First-principles data

With DFT (r2SCAN), we obtain for an O atom (bonded to 1 In, 1 Ga and 2 Zn; 3.01 Å from the defect) at an O vacancy (charge 0; the missing O was bonded to 2 In, 1 Ga and 1 Zn; nearest metals Ga at 1.4 Å, Zn at 1.6 Å, In at 2.5 Å, In at 2.9 Å and Ga at 3.1 Å) in amorphous InGaZnO4 of low density (5.53 g/cm³) (remark: such values missed their lab check; a learned potential made the glass) an electric quadrupole coupling constant C_Q of the O-17 nucleus of -1.99 MHz and an asymmetry η_Q of the quadrupole coupling tensor of 0.84.